Computed values

Li₃PaS₄ (space group P2/c)
functional: r2SCAN+rVV10
DOS effective mass of electrons mde: 18.10 m₀
hole density-of-states effective mass: 3.53 m₀
smallest splitting between the lowest and next conduction bands near the conduction band minimum: 0.00 eV
smallest principal value of the conduction-band effective mass tensor: 10.54 m₀
abs(Ec↑ − Ec↓): 0.00 eV
energy of the next band above the CBM at the same k-point, relative to the CBM: 0.09 eV

CaBiO₂Cl (space group P2₁/m)
functional: r2SCAN+rVV10
DOS effective mass of electrons mde: 1.68 m₀
hole density-of-states effective mass: 2.68 m₀
smallest splitting between the lowest and next conduction bands near the conduction band minimum: 0.39 eV
smallest principal value of the conduction-band effective mass tensor: 0.54 m₀
effective electron mass mn* in the direction of largest mass: 3.75 m₀
abs(Ec↑ − Ec↓): 0.00 eV

beta-gallia (space group C2/m)
functional: r2SCAN+rVV10
DOS effective mass of electrons mde: 0.26 m₀
hole density-of-states effective mass: 7.14 m₀
smallest splitting between the lowest and next conduction bands near the conduction band minimum: 3.25 eV
smallest principal value of the conduction-band effective mass tensor: 0.26 m₀
effective electron mass mn* in the direction of largest mass: 0.27 m₀
abs(Ec↑ − Ec↓): 0.00 eV
experiment: electron mass = 0.28 m_e (β)

Mg₂ZnS₃ (space group Cmc2₁)
functional: r2SCAN+rVV10, without spin-orbit coupling, at 300 K
DOS effective mass of electrons mde: 0.26 m₀
hole density-of-states effective mass: 1.82 m₀

CdZn3Se4 (space group P-43m)
functional: DFT-r2SCAN
DOS effective mass of electrons mde: 0.12 m₀
hole density-of-states effective mass: 2.21 m₀
smallest splitting between the lowest and next conduction bands near the conduction band minimum: 1.76 eV
smallest principal value of the conduction-band effective mass tensor: 0.13 m₀
effective electron mass mn* in the direction of largest mass: 0.13 m₀
abs(Ec↑ − Ec↓): 0.00 eV

monoclinic Cu2SiS3 (space group Cc)
functional: DFT-r2SCAN
DOS effective mass of electrons mde: 0.32 m₀
hole density-of-states effective mass: 2.06 m₀
smallest splitting between the lowest and next conduction bands near the conduction band minimum: 0.54 eV
smallest principal value of the conduction-band effective mass tensor: 0.23 m₀
effective electron mass mn* in the direction of largest mass: 0.43 m₀
abs(Ec↑ − Ec↓): 0.00 eV

BaGa4O7 (space group C2/c)
functional: a calculation of effective masses (r2SCAN on HSE06's structure, without spin-orbit coupling)
DOS effective mass of electrons mde: 0.38 m₀
hole density-of-states effective mass: 8.05 m₀
average hole effective mass: 2.51 m₀
smallest splitting between the lowest and next conduction bands near the conduction band minimum: 2.39 eV
smallest principal value of the conduction-band effective mass tensor: 0.37 m₀
effective electron mass mn* in the direction of largest mass: 0.39 m₀

zinc blende GeSi
functional: r2SCAN+rVV10
DOS effective mass of electrons mde: 1.20 m₀
hole density-of-states effective mass: 0.95 m₀
smallest splitting between the lowest and next conduction bands near the conduction band minimum: 0.31 eV
smallest principal value of the conduction-band effective mass tensor: 0.29 m₀
effective electron mass mn* in the direction of largest mass: 0.29 m₀
abs(Ec↑ − Ec↓): 0.00 eV

Ca2ZnS3 (space group Cc)
functional: r2SCAN+rVV10
DOS effective mass of electrons mde: 0.77 m₀
hole density-of-states effective mass: 0.97 m₀
smallest splitting between the lowest and next conduction bands near the conduction band minimum: 0.04 eV
smallest principal value of the conduction-band effective mass tensor: 0.39 m₀
effective electron mass mn* in the direction of largest mass: 1.42 m₀
abs(Ec↑ − Ec↓): 0.00 eV

orthorhombic magnesium germanium nitride
functional: DFT-r2SCAN
DOS effective mass of electrons mde: 0.26 m₀
hole density-of-states effective mass: 1.65 m₀
smallest splitting between the lowest and next conduction bands near the conduction band minimum: 2.28 eV
smallest principal value of the conduction-band effective mass tensor: 0.26 m₀
effective electron mass mn* in the direction of largest mass: 0.28 m₀
abs(Ec↑ − Ec↓): 0.00 eV

cubic double perovskite Sr₂AlSbO₆
functional: r2SCAN+rVV10
DOS effective mass of electrons mde: 0.33 m₀
hole density-of-states effective mass: 4.80 m₀
smallest splitting between the lowest and next conduction bands near the conduction band minimum: 2.81 eV
smallest principal value of the conduction-band effective mass tensor: 0.34 m₀
effective electron mass mn* in the direction of largest mass: 0.34 m₀
abs(Ec↑ − Ec↓): 0.00 eV

melilite-type Ba₂CdGe₂O₇
functional: r2SCAN+rVV10
DOS effective mass of electrons mde: 0.40 m₀
hole density-of-states effective mass: 3.90 m₀
smallest splitting between the lowest and next conduction bands near the conduction band minimum: 2.00 eV
smallest principal value of the conduction-band effective mass tensor: 0.38 m₀
effective electron mass mn* in the direction of largest mass: 0.45 m₀
abs(Ec↑ − Ec↓): 0.00 eV

HgAs2O6 (space group P-31m)
functional: r2SCAN+rVV10
DOS effective mass of electrons mde: 0.23 m₀
hole density-of-states effective mass: 6.87 m₀
smallest splitting between the lowest and next conduction bands near the conduction band minimum: 3.88 eV
smallest principal value of the conduction-band effective mass tensor: 0.23 m₀
effective electron mass mn* in the direction of largest mass: 0.24 m₀
abs(Ec↑ − Ec↓): 0.00 eV

Cs₂AgBiF₆ (space group Fm-3m)
functional: DFT-r2SCAN
DOS effective mass of electrons mde: 2.12 m₀
hole density-of-states effective mass: 2.31 m₀
r²SCAN mean hole effective mass mh*: 0.95 m₀
smallest splitting between the lowest and next conduction bands near the conduction band minimum: 1.18 eV
smallest principal value of the conduction-band effective mass tensor: 0.79 m₀
effective electron mass mn* in the direction of largest mass: 0.79 m₀

Ti3SnO8 (space group Immm)
functional: r2SCAN, without spin-orbit coupling, at 300 K
DOS effective mass of electrons mde: 1.42 m₀
hole density-of-states effective mass: 2.00 m₀

cubic barium tin oxide
functional: DFT-r2SCAN
DOS effective mass of electrons mde: 0.20 m₀
hole density-of-states effective mass: 6.43 m₀
smallest splitting between the lowest and next conduction bands near the conduction band minimum: 3.92 eV
smallest principal value of the conduction-band effective mass tensor: 0.20 m₀
effective electron mass mn* in the direction of largest mass: 0.20 m₀
abs(Ec↑ − Ec↓): 0.00 eV
experiment: BaSnO3 (Pm-3m): electron mass = 0.4 m_e (film, 298 K, from thermopower versus carrier density, La-doped, thermopower modulation)